Calculated properties

amorphous SiO2 with a surface OH density of 4.1 nm⁻², O atom (in C4H11O2Si; bonded to H and Si; accepting an H bond from O, donating an H bond to O) of the adsorbed product of the step O-Si(nPr)(OMe)2* + H2O → O-Si(nPr)(OH)(OMe)* + MeOH (earlier: Si(nPr)(OMe)3 binds at O-H and loses OMe as MeOH), adsorption density 0.69 nm⁻² by r2SCAN on r2SCAN+rVV10 geometries (remark: one small patch, and a learned potential made the glass; the surface is metastable, as it has a lower form; the product may have lower forms) => Bader charge of O (ground state) -1.50 e, Bader charge of O (with the core hole, counting its charge) -0.91 e, adsorbate's gain of Bader electrons with the core hole (which overstates the charge transfer) 0.15
monoclinic hafnium oxide, arsenic replacing oxygen, O site (3 × Hf, 2.04–2.14 Å), q = +1 by r²SCAN => Bader charge of O (mean over 2 atoms 2.8 Å from the defect's centre) -1.33 e, Bader charge of O (mean over 2 atoms 2.9 Å from the defect's centre) -1.33 e, Bader charge of O (one atom 3.1 Å from the defect's centre) -1.35 e, Bader charge of Hf (one atom 3.2 Å from the defect's centre) 2.57 e, Bader charge of O (mean over 2 atoms 3.3 Å from the defect's centre) -1.33 e, Bader charge of O (one atom 3.5 Å from the defect's centre) -1.29 e
α-alumina, pair made of an aluminum vacancy and fluorine replacing oxygen, charge -2, atom: O with 3 Al at 1.76 to 1.84 Å, 2.1 Å from the defect by r²SCAN => Bader charge of O (ground state) -1.64 e, change in the Bader charge of O (from the perfect crystal) 0.03 e